Calculated properties

Compound & Space group & Theory & Result \\
\hline
RhFeGe & No. 189 & r2SCAN meta-GGA & ρ 9.07 g/cc; E$_{compound}$ − E$_{competing}$ phases 141 meV atom⁻¹; E$_{coh}$ 4.90 eV per atom; density of states at the Fermi energy 0.49 per eV per atom \\
Sr3Cu2O4 & C2/c & r2SCAN meta-GGA & ρ 5.42 g/cc; E$_{compound}$ − E$_{competing}$ phases 63 meV atom⁻¹; E$_{coh}$ 4.87 eV per atom \\
Al$_{2}$Ni$_{4}$O$_{7}$ & No. 164 & r2SCAN+U+rVV10 & ρ 5.29 g/cc; E$_{compound}$ − E$_{competing}$ phases 99 meV atom⁻¹ \\
BaZrWN4 & Pna21 & r2SCAN meta-GGA & ρ 6.06 g/cc; E$_{compound}$ − E$_{competing}$ phases -20 meV atom⁻¹; E$_{coh}$ 6.19 eV per atom \\